formula & case & method & remark & quadrupole coupling C_Q of ¹⁷O [MHz] & field-gradient asymmetry η \\
\hline
amorphous InGaZnO4 of low density (5.24 g/cm³) & O atom (bonded to 2 In, 1 Ga and 1 Zn; 3.04 Å from the defect) at interstitial H (charge -1; as a hydroxyl; nearest metals Ga at 2.5 Å, In at 2.6 Å, In at 2.9 Å, Ga at 2.9 Å and In at 3.0 Å) & r²SCAN & such values missed their lab check; a learned potential made the glass; metals trap two of the electrons, and in HSE06 such forms are almost never as stable as charge +1; includes a lasting rearrangement of the glass & -2.81 & 0.57 \\